DFT results

monoclinic AsSI (arsenic sulfoiodide) (P2₁/m, monoclinic); PBEsol+D3; calculated energy gap 1.09 eV
Pb2CdS2Se (Cm), +3% biaxial strain in the (001) plane; HSE06; calculated energy gap 1.42 eV